Simulation summary

With r²SCAN+rVV10, we obtain for monoclinic V2Mo2O11 (C2/m, #12) a crystallographic density Dx of 3.93 g cm⁻³, a formation energy ΔEcp relative to the most competing phases of 32 meV per atom and a cohesive energy of the solid of 5.80 eV/atom.
With HSE06, we obtain for hexagonal CdF2 (P-62m, #189) a calculated energy band gap of 4.97 eV. As measured, CdF2 (cubic fluorite, Fm-3m) has a band gap of 8.0 eV.